{"formula": "NbRh8 (001)", "sg": "I4/mmm", "case": "film 7.6 angstroms in thickness", "xc": "r²SCAN+rVV10", "surface energy [J/m2]": 3.11}
{"formula": "SrRhGa (101)", "sg": "P4/nmm", "case": "film 3.7 angstroms in thickness", "xc": "PBEsol", "remark": "doubtful", "density of states within about 0.2 eV of the Fermi level [states/eV per atom]": 0.508}
{"formula": "Ba2Cu3O5", "sg": "Cmmm", "case": "(100) surface, 4.0 Å film", "xc": "r2SCAN", "density of states within about 0.2 eV of the Fermi level [states/eV per atom]": 0.478}
{"formula": "Nb3Si2", "sg": "P4/mbm", "case": "Si-site Bi (BiSi), substituted fraction x = 1/12", "xc": "PBEsol", "substitution energy [eV]": 3.79}
{"formula": "BaGa3", "sg": "P63/mmc", "case": "(10-11) surface, 10.9 Å film", "xc": "PBEsol", "work function [eV]": 3.57}
{"formula": "In2GaPSb2", "sg": "I-4m2", "case": "(100) surface, 8.7 Å film", "xc": "HISS", "ionization potential [eV]": 5.14}
{"formula": "SnSi3CGe3", "sg": "Amm2", "case": "(010) surface, 20.6 Å film", "xc": "HSE06", "remark": "doubtful: the cells may differ in a second way, such as a distortion that only some of them made, so their differences needn't come from the stated change", "density of states within about 0.2 eV of the Fermi level [states/eV per atom]": 0.187}
{"formula": "ZrPt2Se4Te2", "sg": "P3m1", "xc": "rev-vdW-DF2", "density of states within about 0.4 eV of the Fermi level [states/eV per atom]": 0.279}
{"formula": "CrCo (001)", "sg": "Pmma", "case": "film 17.2 angstroms in thickness", "xc": "PBEsol", "surface energy [J/m2]": 3.39}
{"formula": "Pt2Sn3", "sg": "P63/mmc", "case": "Ga substituting for Sn (10-fold site), 4.17% Ga", "xc": "r2SCAN", "remark": "doubtful: differences from other cells or methods may come from unequal k-meshes, smearings or other settings", "density of states within about 0.4 eV of the Fermi level [states/eV per atom]": 0.299}
{"formula": "TiIrRhGa", "sg": "I-4m2", "case": "neutral antisite Rh on the Ti sublattice (RhTi), 32-atom supercell", "xc": "PBEsol", "density of states within about 0.4 eV of the Fermi level [states/eV per atom]": 0.338}
{"formula": "WInO4 (001)", "sg": "P2_1/c", "case": "film 8.0 angstroms in thickness", "xc": "PBEsol", "density of states within about 0.2 eV of the Fermi level [states/eV per atom]": 0.228}